[r2SCAN] CuVF6 (space group R-3, no. 148) (remark: doubtful): hole mass (harmonic mean over directions) = 1.223 m_e
[PBEsol] Co2Fe3Ni2 (space group R3m, no. 160), at the lattice parameters of Co2Pd3Ni2: net moment = 1.82 μB per atom
[SevenNet-l3i5 (machine-learned potential)] Cu2SnTe3 (space group Imm2, no. 44), biaxially strained by +1% in the (010) plane: energy relative to the unstrained cell = 1.228 meV/atom, mean in-plane stress, positive in tension = 0.671 GPa
[HSE06] Pb2SeS3 (space group Pmc21, no. 26) (remark: doubtful: it includes the strain energy of another functional's geometry): energy of formation = -0.31 eV per atom